MACE-MPA-0 (machine-learned potential) gives Mg2LaSbO6 (space group R-3, rhombohedral) (remark: without LO-TO splitting) an ω_max(Γ) of 677 cm^-1.

PBEsol gives AlPO4 (space group I-4, tetragonal) (+1% biaxial strain in the (001) plane) (remark: without LO-TO splitting) an ω_max(Γ) of 1095 cm^-1.

LDA predicts that Mg2ZnPAs (space group P3m1, trigonal) (remark: without LO-TO splitting) has an ω_max(Γ) of 355 cm^-1.

PET-OMat-S (machine-learned potential) predicts that NaGaSe2 (sodium gallium selenide) (space group I4/mcm, tetragonal) (remark: without LO-TO splitting) has an ω_max(Γ) of 267 cm^-1.